Simulation summary

Within LDA (VWN), the HfPd2Ag(110) surface (P4/mmm, tetragonal) (12.0 Å thick layer) (remark: doubtful: it includes the strain energy of another functional's geometry) is found to have a surface energy of 1.7 J/m².